We ran DFT (r2SCAN) on Fe₂PtRh₅ (space group I4/mmm) (ε_biax = +3% in the (001) plane) and found that its atomic volume is 14.0 A^3/atom.

We ran EAM (force field) on TiMo3 (space group Immm) and found that its atomic volume is 16.0 A^3/atom.